bare TiN(100) surface, reaction [C4H9S]* + Ru(EtCp)(dmpd) → dmpd* + [C4H9S]Ru(EtCp) (Ru(EtCp)(dmpd) = (2,4-dimethylpentadienyl)(ethylcyclopentadienyl)ruthenium) at a full inhibitor layer of butanethiol (bound by BuSH → C4H9S* + ½ H2; 5.6 per nm²), less one molecule per cell,, 1.78 nm² surface unit cell
functional: rev-vdW-DF2//r2SCAN+rVV10
remark: not checked against measurements; from a constrained structure, not a true saddle; the reference layer relaxed to a lower form
transition-state level, with the zero of energy at the separated reactants: 5.57 eV

Sc-doped zinc-blende GaN (50% of cations replaced), cell and ions relaxed to zero stress, single Ga24Sc24N48 SQS cell
functional: DFT (PBEsol)
remark: not checked against measurements
energy relative to the wurtzite phase: 97.8 meV per formula unit

Al adatom on Ir(111)
functional: DFT (PBEsol)
remark: the same calculation in r2SCAN+rVV10 missed its lab check on metal adatoms
E_ads (vs. isolated atom, negative = bound): -4.709 eV

amorphous Ta2O5 with 4.7 OH per nm², reaction [C2H5O]* + MoCl5 → Cl* + [C2H5O]MoCl4 at a full inhibitor layer of ethanol (bound by EtOH + OH* → C2H5O* + H2O; 4.7 per nm²), 1.27 nm² cell
functional: r2SCAN+rVV10
remark: not checked against measurements; a higher saddle may lie on the way; from a constrained structure, not a true saddle; one patch of a glass that a learned potential made; the products lie above the transition state; the slab has a lower form; the top may be a constrained point on the way into the layer
transition-state level, with the zero of energy at the separated reactants: -0.42 eV

gas-phase reaction V(vinyl)Cl3 → VCl3 + vinyl
functional: PBE0-D3(BJ)
remark: not checked against measurements
bond dissociation enthalpy (BDE) at 298 K: 199.7 kJ/mol
reaction entropy at 298 K and 1 bar: 169 J/(mol K)

a-InGaZnO4 at a low density of 4.75 g/cm³, O atom (bonded to 1 In and 2 Zn; 2.92 Å from the defect) at interstitial H (charge -1; as H on metal; nearest metals Ga at 1.6 Å, In at 2.2 Å, Zn at 3.5 Å, Zn at 3.8 Å and In at 4.0 Å)
functional: r2SCAN meta-GGA
remark: such values missed their lab check; a learned potential made the glass; usually not the lowest form at this charge
¹⁷O NMR quadrupolar coupling parameter C_Q: 3.01 MHz
EFG asymmetry parameter η: 0.71

disilicon dinitride oxide (Cmc21, No. 36), Cu atom occupying a Si lattice site (CuSi), charge 0, spin 3/2, about C1 symmetry, nucleus: Cu with 1 O at 1.81 Å and 3 N at 1.87 to 1.89 Å, part of the defect and with the most spin
functional: HSE06 hybrid DFT
remark: not checked against measurements
C_Q(⁶³Cu): 50.7 MHz
EFG asymmetry parameter η: 0.38

gas-phase dissociation W(NtBu) → W + NtBu
functional: PBE0-D3(BJ)//ωB97X-D3(BJ)
remark: not checked against measurements; a ground state's spin is unsure
dissociation energy at 0 K: 4.97 eV

dried amorphous SiO2, with strained, exposed Si and 1.4 free OH per nm², surface Si atom (bonded to 4 O, and to S of the adsorbate; 1.5 Å below the adsorbate-free surface's top heavy atom) beside intact adsorbed MeSH, coverage 0.69 per nm²
functional: HSE06 ΔSCF on r2SCAN+rVV10 geometries
remark: its lab check passed, but had no case like this; one small patch, and a learned potential made the glass; the surface is metastable, as it has a lower form
binding energy E_b of the silicon 2p3/2 level with respect to the vacuum level of the surface without adsorbates (calibrated to one measured line): 109.40 eV
binding energy offset of the silicon 2p3/2 photoemission peak from the substrate's own peak: 0.55 eV

wurtzite AlN co-doped with Ca (4.17% of cation sites) and Si (4.17% of cation sites), zero stress, single Al44Ca2Si2N48 SQS, lowest-energy unconstrained switching path found, 48 f.u. reversed
functional: r2SCAN+rVV10
cell volume per cation at the saddle point: 21.46 Å^3
c/a ratio at the saddle point: 1.615
calculated energy band gap (at the transition state): 3.9 eV

a free-standing (010) film of 6 cation layers cut from monoclinic (P21/c) ZrO2, 1×2 cell, bare
functional: one-shot HSE06 on r2SCAN+rVV10 orbitals and geometries
remark: not checked against measurements; the k-mesh can miss a band edge
ionisation energy (mean of both faces): 8.91 eV
electron affinity referenced to the mean vacuum level of the two surfaces: 3.69 eV
calculated energy band gap (counting any surface states): 5.2 eV

gas-phase dissociation PPhCl2 → PPhCl + Cl
functional: ωB97M-V//ωB97X-D3(BJ)
remark: not checked against measurements
dissociation energy at 0 K: 3.34 eV

the aqueous half-reaction [MoO2Cl2(OH)(H2O)]⁻ + e⁻ ⇌ [MoO2Cl2(OH)]²⁻ + H2O
functional: PBE0-D3(BJ)/SMD//B3LYP-D4 with no outer waters and a literature proton hydration energy
remark: the same calculation in ωB97M-V/SMD missed its lab check; the method's mean absolute error on like measurements is 0.38 V
E⁰ vs. standard hydrogen electrode: -0.32 V

CH4 bound to the silicon-terminated (10-11) face of hexagonal-phase MoSi2
functional: RPBE//rev-vdW-DF2
remark: the same calculation in rev-vdW-DF2 missed its lab check
energy of adsorption (negative = exothermic): 0.06 eV

clean W(110) surface, bis(cyclopentadienyl)dimethylhafnium adsorbed on a full inhibitor layer of butylphosphonic acid (bound by BuPO3H2 → PC4H10O3* + ½ H2; 5.4 per nm²), 1.48 nm² surface unit cell
functional: optB88-vdW//r2SCAN+rVV10
remark: not checked against measurements
molecular adsorption energy (negative if bound): -0.77 eV

N diffusion away from the bulk at the Al-terminated RuAl(100) surface, 1.4 N nm⁻², initial state: lowest-energy site 2.15–4.3 Å deep, final state: lowest-energy site ≤ 2.15 Å deep
functional: r2SCAN+rVV10 on rescaled rev-vdW-DF2 geometries
remark: not checked against measurements
effective barrier for the overall process, ZPE not included: 2.84 eV

thermal ALD of Mo on Mo(110) from MoI4, then B2H6, doses: 10 Pa for 2 s then 100 Pa for 10 s, with 5 s purges
functional: a mean-field microkinetic model on optB88-vdW//rev-vdW-DF2 (worse than guessing on published processes)
remark: this model missed its lab check; self-limited growth, with solid MoB2 favoured
net Mo atom uptake per ALD cycle at 200 °C: 0.19 atoms/nm²
net Mo atom uptake per ALD cycle at 300 °C: 7.3 atoms/nm²

CaZn5 (P6/mmm, No. 191)
functional: DFT (PBEsol)
remark: not checked against measurements
a-axis ρ₀λ figure of merit in the constant-mean-free-path approximation: 12.2 ×10⁻¹⁶ Ω m²
ρ₀λ product along c (constant mean free path approximation): 10.9 ×10⁻¹⁶ Ω m²
product of bulk resistivity and electron mean free path, averaged over current directions, with constant mean free path: 11.7 ×10⁻¹⁶ Ω m²

gas-phase ion-pair formation e⁻ + AlH3(py) → AlH3⁻ + pyridine⁺ + e⁻, py: pyridine
functional: CCSD(T)//ωB97X-D3(BJ)
remark: not checked against measurements
thermochemical threshold at 0 K: 10.09 eV

an isolated pair of neutral K and Kr atoms, lowest electronic state found, classical scattering by the repulsive part of the potential, Kr striking K at rest, by laboratory energy
functional: scalar-relativistic r2SCAN
remark: not checked against measurements
nuclear stopping cross-section ε_n at an incident energy of 314 eV: 618 eV Å²
nuclear stopping cross-section ε_n at an incident energy of 943 eV: 1040 eV Å²
nuclear stopping cross-section ε_n at an incident energy of 3143 eV: 1630 eV Å²
nuclear stopping cross-section ε_n at an incident energy of 9430 eV: 2360 eV Å²

step in which adsorbed CH3C(CH2)CC(CH2)CH3 and adsorbed O react to give adsorbed CH3C(CH)CC(CH2)CH3 and adsorbed OH on Ru(10-11)
functional: r2SCAN+rVV10//rev-vdW-DF2
remark: the same calculation in rev-vdW-DF2 missed its lab check
activation energy relative to the separately adsorbed reactants: 1.24 eV

gas-phase dissociation SnCl2(NCMe) → SnCl2 + MeCN, NCMe: acetonitrile
functional: B2GP-PLYP-D3(BJ)//ωB97X-D3(BJ)
remark: not checked against measurements
dissociation energy at 0 K: 0.62 eV

gaseous InMe(NHtBu)⁻, singlet, anion of: (tert-butylamido)(methyl)indium
functional: ωB97X-D3(BJ)
central atom–ligand distance d(In–C): 2.287 Å
In-N internuclear distance: 2.155 Å
C–In–N valence angle: 89 degrees

Al2Sc (Fd-3m), Al vacancy
functional: r2SCAN + dilute-defect thermodynamics
remark: this method missed its lab check on diffusion in compounds
effective formation energy at 300 °C in the stoichiometric crystal: 1.61 eV
Arrhenius formation energy at 300 °C in Al-rich material (0.2 at.% excess Al): 2.14 eV
Arrhenius formation energy at 300 °C in Sc-rich material (0.2 at.% excess Sc): 1.08 eV